First-principles data

Q: What does RPBE give for Sn at the (11-23)[1-100] symmetric tilt grain boundary of hcp Ru (one segregated atom for every 0.83 nm² of boundary) (remark: the same calculation in r2SCAN missed its lab check)?
A: The solute segregation energy to the lowest-energy site from a substitutional site in bulk Ru (negative if bound) is -1.28 eV.